Q: What does r2SCAN give for the (105) surface of Ba2Zn3As2O2 (space group I4/mmm)?
A: The ionization energy is 3.38 eV.

Task: estimate the r2SCAN+rVV10 with HSE06 band edges result for a film of cubic BeTe(110) on rhombohedral KNdS2(10-14) (remark: 4f levels left out).
Answer: valence-band offset (BeTe minus KNdS2) 0.865 eV and conduction-band offset (BeTe minus KNdS2) 0.176 eV

Q: What does r2SCAN give for Tl3Ti on an a-HfO2 substrate (remark: a learned potential made the glass)?
A: The vacuum WF of the gate electrode with the dielectric removed is 3.45 eV and the W_sep (unrelaxed) is 1.13 J m⁻².

Q: What does r2SCAN+rVV10 with HSE06 band edges give for a film of tetragonal SnO2(101) on hexagonal MoSe2(0001)?
A: The valence-band offset (SnO2 minus MoSe2) is -2.42 eV and the conduction-band offset (SnO2 minus MoSe2) is -0.969 eV.

Q: What does r2SCAN with HSE06 band edges give for Y3Mo on an a-ZrO2 substrate (remark: a learned potential made the glass; doubtful)?
A: The Schottky barrier height for holes is 4.35 eV.

Task: estimate the r2SCAN+rVV10 with HSE06 band edges result for I4/mmm Mn2Au(001) on Pa-3 MgSe2(100) (remark: this method failed a lab check: a barrier's change between two metals on one substrate).
Answer: Schottky barrier height for electrons 1.94 eV and Schottky barrier height for holes 0.730 eV

Task: estimate the r2SCAN result for ScZr2In (space group P4/mmm, tetragonal).
Answer: largest local moment 0.40 Bohr magnetons, magnetisation μ0M 0.00 T, magnitude of the spin polarization at the Fermi level 0.00 % and E(lowest non-FM order) − E(FM) -10 meV per magnetic atom

Task: estimate the HSE06 + spin-orbit coupling result for Al0.125Ga0.875N/In0.0625Al0.1875Ga0.75N on GaN(0001).
Answer: conduction-band offset (In0.0625Al0.1875Ga0.75N minus Al0.125Ga0.875N) -0.101 eV, calculated Eg(Al0.125Ga0.875N) 3.47 eV and calculated Eg(In0.0625Al0.1875Ga0.75N) 3.31 eV

Task: estimate the r2SCAN+rVV10 result for cubic Mo3Ge(100) covered by cubic Cr3Si(100).
Answer: separation work 4.27 J m⁻², shortest film–substrate distance 2.29 Å and ΔΦ (Cr3Si relative to Mo3Ge) 0.0211 eV

Task: estimate the r2SCAN+rVV10 with HSE06 band edges result for F-43m ZnS(110) on I-42d SiO2(110).
Answer: valence-band offset (ZnS minus SiO2) 2.83 eV and conduction-band offset (ZnS minus SiO2) -1.59 eV
In the lab, the interface of SiO2 with ZnS shows a valence band offset of 2.8 eV (ZnS's edge is the higher, (111) face).

Q: What does r2SCAN+rVV10 give for monoclinic AlNbO4(001) covered by cubic Pt(100)?
A: The shortest film–substrate distance is 2.18 Å and the interface dipole is 1.45 eV.

Q: What does r2SCAN+rVV10 with HSE06 band edges give for the cubic Cu(100)/orthorhombic SrHfO3(010) interface (remark: this method failed a lab check: a barrier's change between two metals on one substrate)?
A: The Schottky barrier height for electrons is 2.13 eV and the Schottky barrier height for holes is 3.61 eV.